First-principles data

Task: estimate the DFT-HSE06 result for interstitial O near the a-HfO$_{2}$/a-In$_{3}$GaZn$_{2}$O$_{8}$ interface (4.3 Å into the amorphous In3GaZn2O8 from interface 2, bonded to 2 In + 2 Zn at charge +2, bonded to 3 In + 1 Zn at charge -2) (remark: one site in one model; the glass itself may hold the carrier; the defect moves or rebonds away from this site; its depth differs with its charge; this method missed its lab check; includes rebonding).
Answer: vertical transition level relative to the a-In$_{3}$GaZn$_{2}$O$_{8}$ valence band maximum, q = +2 → +1 2.18 eV, E(q = +1, geometry of q = +2) − E(q = +1, relaxed geometry) 1.49 eV and mass-weighted structural difference between the equilibrium geometries in charge states +2 and +1 5.0 amu^½ Å

Q: What does DFT-HSE06 give for a Si vacancy near the interface of SiO2 on 4H-SiC(1-100) (5.6 Å into the 4H-SiC from interface 2, at a site bonded to 4 C) (remark: one site in one model; this method missed its lab check)?
A: The effective Hubbard correlation energy U of the defect at charge -2 is 0.36 eV and the effective Hubbard correlation energy U of the defect at charge -3 is 0.51 eV.

Q: What does LAK on r2SCAN geometries give for a Ga atom (bonded to 4 O; 3.25 Å from the defect) (the 3rd highest in coupling of 3 such) at interstitial H (charge -1; as a hydroxyl; nearest metals Ga at 2.4 Å, Zn at 2.4 Å, In at 2.7 Å, Ga at 3.0 Å and Ga at 3.0 Å) in amorphous In-Ga-Zn oxide (In:Ga:Zn = 1:3:2) (remark: such values missed their lab check; a learned potential made the glass; metals trap two of the electrons, and in HSE06 such forms are almost never as stable as charge +1; the sign means little, as η is near 1)?
A: The ⁷¹Ga C_Q is -18.6 MHz.

Task: estimate the rev-vdW-DF2 result for SiH3Cl adsorbed on Si-terminated NiSi2(111) precovered with 9.5 Cl per nm² (1.15 nm² cell) (remark: the surface itself rearranges).
Answer: d(Si–H) in the adsorbate 1.49 Å and d(Si–Cl) in the adsorbate 2.07 Å

Q: What does DFT-r2SCAN give for an O atom (bonded to 3 In; to 4 In without the defect; 3.32 Å from the defect) at an O vacancy holding two H (charge 0; as two H on metals; the missing O was bonded to 1 In, 2 Ga and 1 Zn; nearest metals Ga at 1.7 Å, Zn at 1.8 Å, In at 2.2 Å, Ga at 3.1 Å and In at 3.7 Å) in amorphous phase of In-Ga-Zn-O with 2:1:1 cation stoichiometry (remark: such values missed their lab check; a learned potential made the glass)?
A: The ¹⁷O quadrupolar coupling constant C_Q is 3.04 MHz and the asymmetry η$_{Q}$ of the quadrupole coupling tensor is 0.49.

Q: What does CCSD(T)//PBE0-D3(BJ) give for the gas-phase reaction Co(acac)(C4H6) → Co(acac) + butadiene (C4H6: butadiene, acac: acetylacetonato) (remark: not checked against measurements; a ground state's spin is unsure; a large T1 diagnostic; the program warned about an electronic state)?
A: The enthalpy of bond dissociation at 298 K is 222.8 kJ/mol.

Q: What does DFT-HSE06 give for the complex formed by substitutional C on the N site and substitutional B on the Al site in 2H-aluminium nitride (charge +2, spin 1/2, about Cs symmetry, nucleus: Al with 3 N at 1.85 to 1.89 Å and 1 C at 2.33 Å, 2.33 Å from the atom with the most spin, mean of 2 alike) (remark: the isotropic part lacks core polarization)?
A: The a$_{iso}$(²⁷Al) is 16.7 MHz and the ²⁷Al anisotropic hyperfine constant b (A∥ = a + 2b) is 7.37 MHz.

Q: What does r2SCAN with semicore states give for an O atom (bonded to 2 Ga and 2 Zn at 1.92 to 2.35 Å) in amorphous GaZnO_x (Ga/Zn = 1/1) (defect-free, quenched sample 5) (remark: such values missed their lab check; a learned potential made the glass)?
A: The ¹⁷O quadrupolar coupling constant C_Q is -2.18 MHz.

Task: estimate the binary-encounter-Bethe (BEB) theory on G0W0 levels//ωB97X-D3(BJ) result for gaseous V(SH)2 (name: bis(sulfanyl)vanadium) (remark: not checked against measurements).
Answer: k$_{ion}$ (Maxwellian electrons, k$_{BT}$ = 2 eV) 6.3e-16 m³/s, k$_{ion}$ (Maxwellian electrons, k$_{BT}$ = 3 eV) 4.5e-15 m³/s, k$_{ion}$ (Maxwellian electrons, k$_{BT}$ = 5 eV) 2.5e-14 m³/s and k$_{ion}$ (Maxwellian electrons, k$_{BT}$ = 10 eV) 1.1e-13 m³/s

Task: estimate the ωB97M-V/C-PCM//B3LYP-D4 result for the aqueous cleavage of the Si-N bond of SiF2-NH in the ring SiF2NH(SiH2NH) (a cluster model of silicon nitride) by H3PO4 (3 further explicit waters, etchant at 1 mol/L, associative path) (remark: this method missed its lab check; the change with temperature is unreliable; ωB97M-V's Si-N barriers are far below those from measured etch rates).
Answer: log10 of the Eyring rate constant per bond (s⁻¹) at 80 °C and 1 M etchant 6.1 and log10 of the Eyring rate constant per bond (s⁻¹) at 160 °C and 1 M etchant 5.7

Q: What does r2SCAN ΔSCF on r2SCAN+rVV10 geometries give for a surface Ta atom (bonded to 5 N, and to F of the adsorbate; 0.5 Å below the adsorbate-free surface's top heavy atom; one of 2 alike) beside reacted CF2 (split into C (on N and Ta) and 2 × F (on Ta)) on clean, distorted cubic TaN(100) surface (coverage 0.65 per nm²) (remark: its lab check passed, but had no case like this; the thin slab distorts; the surface is metastable, as it has a lower form; the slab is probably too thin, so it may be 0.4 eV off; its calibration, in a metal, may not carry over; other products may be lower)?
A: The Ta 4f7/2 BE (vs. E$_{F}$, one-point calibration to experiment) is 24.35 eV.

Q: What does RPBE give for a copper film strained to the in-plane lattice constant of bare cubic TaN(100) (remark: the same calculation in r2SCAN+rVV10 missed its lab check on wetting; includes a change of the substrate itself; a soft, vacancy-free slab, unlike the real crystal)?
A: The layer 3 addition energy per atom, relative to the equilibrium bulk metal is 0.20 eV.

Task: estimate the LAK on r2SCAN geometries result for an O atom (bonded to 2 Ga and 1 Zn; 2.88 Å from the defect) at an O vacancy holding one H (charge -1; as H on metal; the missing O was bonded to 1 Ga and 3 Zn; nearest metals Ga at 1.6 Å, Zn at 1.8 Å, Zn at 2.1 Å, Zn at 2.7 Å and Ga at 3.2 Å) in amorphous GaZnO_x (Ga/Zn = 1/5) (remark: such values missed their lab check; a learned potential made the glass; metals trap two of the electrons, and in HSE06 such forms are almost never as stable as charge +1).
Answer: ¹⁷O quadrupolar coupling constant C_Q 5.57 MHz

Q: What does ωB97X-D3(BJ) give for the reactant complex of the gas-phase abstraction MoH2Cp2 + F → MoHCp2 + HF (doublet)?
A: The S − S(separated reactants) at 298 K and 1 bar is -102.8 J/(mol K), the r(Mo–F) for the extra bond linking the two reactants is 1.99 Å, the Mayer bond order (MBO) of the additional Mo–F bond linking the reactants is 0.73, the Σq_Hirshfeld (atoms of reactant 1) is 0.36 e and the integrated spin density on the atoms of reactant 1 is 0.99.

Task: estimate the r2SCAN+rVV10//rev-vdW-DF2 result for CH$_{2}$OH* on dmpd-precovered Ru(10-15) (1.2 dmpd/nm²) (1.69 nm² cell, dmpd: 2,4-dimethylpentadienyl) (remark: the same calculation in rev-vdW-DF2 missed its lab check on clean surfaces).
Answer: E$_{form}$ (ref. CH$_{4}$(g), H$_{2}$O(g), H$_{2}$(g)) 0.56 eV

Task: estimate the LAK on r2SCAN geometries result for an In atom (bonded to 5 O; to 6 O without the defect; 2.72 Å from the defect) at an O vacancy (charge +2; the missing O was bonded to 4 In; nearest metals In at 2.3 Å, In at 2.5 Å, In at 2.5 Å, In at 2.7 Å and In at 3.7 Å) in non-crystalline In$_{2}$O$_{3}$ (remark: such values missed their lab check, which had only other elements; a learned potential made the glass; the sign means little, as η is near 1).
Answer: C_Q (e²qQ/h) of ¹¹⁵In -246 MHz

Q: What does r2SCAN+rVV10//rev-vdW-DF2 give for SiH$_{3}$SiH$_{2}$SiH$_{2}$ on Si-terminated Mo$_{3}$Si(110) with 8.9 Cl atoms per nm² preadsorbed (1.35 nm² cell) (remark: the same calculation in rev-vdW-DF2 missed its lab check on clean surfaces; the surface itself rearranges; the layer rearranges into a higher form than its reference, and a lower one may exist; an adsorbed state may be short-lived)?
A: The E$_{form}$ using SiH$_{4}$ gas and H$_{2}$ gas as references is 0.37 eV.

Task: estimate the DFT-HSE06 result for an added F atom (bonded to 1 Si at 1.60 Å; 0.9 Å into the amorphous SiO2 from the Si0.5Ge0.5/SiO2 interface at the channel's lower face) at a Si dangling bond (backed by one Ge, one O and one Si) with added F (charge 0; 0.2 Å into the amorphous SiO2 from the Si0.5Ge0.5/SiO2 interface at the channel's lower face) in a stack of HfO$_{2}$/SiO$_{2}$ on (001) Si$_{0.5}$Ge$_{0.5}$ coherently strained to silicon (remark: one small model of the interface; the alloy is an ordered stand-in).
Answer: fluorine partial atomic charge (IAO scheme, ground state) -0.54 e

Q: What does r2SCAN molecular dynamics give for the recoil ejection of SiCl from the surface of α-quartz SiO$_{2}$(0001) + 0.7 HCl nm⁻² (added to the bare, siloxane-closed surface) (kick along the outward normal to the group SiCl as a whole, which has 3 Si-O bonds to the surface and whose Si lies 1.94 Å below the highest atom, 1.44 nm² cell at 0 K) (remark: not checked against measurements; it's so stretched that it may come apart)?
A: The est. post-escape outward K.E. of SiCl (recoil energy 36.61 eV) is 12.74 eV and the est. post-escape outward K.E. of SiCl (recoil energy 38.67 eV) is 16.64 eV.

Q: What does DFT-HSE06 give for the complex formed by the H interstitial and substitutional O on the N site in zinc blende boron nitride (charge +1, spin 1/2, about C3v symmetry, nucleus: B with 1 H at 1.22 Å and 3 N at 1.51 Å, 1.22 Å from the atom with the most spin) (remark: this charge is never the stable one)?
A: The ¹¹B nuclear quadrupole coupling eQV_zz/h is 0.26 MHz, the asymmetry of the EFG tensor is 0.00, the net spin within the atom's Voronoi cell is 0.262 electrons, the atomic s spin population ρ$_{s}$ (PAW sphere) is 0.025 electrons and the p-orbital spin population in the atom's PAW sphere is 0.291 electrons.

Q: What does HSE06 on r2SCAN geometries give for a Zn atom (bonded to 4 O; 2.41 Å from the defect) at interstitial H (charge +1; as a hydroxyl; nearest metals Zn at 2.3 Å, Zn at 2.4 Å, Ga at 2.6 Å, Zn at 2.7 Å and Zn at 3.1 Å) in amorphous GaZnO_x (Ga/Zn = 1/2) (remark: such values missed their lab check; a learned potential made the glass; includes a lasting rearrangement of the glass)?
A: The ⁶⁷Zn NMR quadrupolar coupling parameter C_Q is -20.1 MHz.

Task: estimate the r2SCAN+rVV10 result for a surface In atom (bonded to 3 P, and to I of the adsorbate; 0.2 Å below the adsorbate-free surface's top heavy atom; one of 2 alike) beside reacted SiH2I2 (split into H2ISi (on In and P) and I (on In)) on clean InP(110) (coverage 0.68 per nm²) (remark: other products may be lower).
Answer: In-P bond length (min) 2.52 Å, d$_{max}$(In–P) 2.66 Å and In(surface)-I(adsorbate) bond distance 2.72 Å

Task: estimate the PBEsol + non-self-consistent spin-orbit coupling on rescaled r2SCAN geometries result for an unsupported (111) film with a thickness of 5 nm, made of cubic gold in Fm-3m (21 atomic layers, 300 K, current along [10-1]) (remark: not checked against measurements).
Answer: ballistic Landauer conductance per width 57.8 G₀/nm, conductance per unit cross-section in the ballistic limit 0.904 ×10¹⁵ S/m², ballistic conductance per unit area relative to bulk 0.986 and conductivity relative to bulk at the same constant relaxation time 0.938

Q: What does rev-vdW-DF2 give for Rh in place of one Ru atom 4.2 Å below the Ru/Si-terminated CsCl-type RuSi(110) surface?
A: The Rh z-coordinate relative to the top atoms of the clean slab (positive towards vacuum) is -4.26 Å, the off-site relaxation distance of rhodium is 0.02 Å, the shortest Rh–Si distance is 2.54 Å, the shortest Rh–Ru distance is 2.87 Å, the q$_{Bader}$(Rh) is -0.72 e and the maximum host-atom displacement Δr$_{max}$ is 0.04 Å.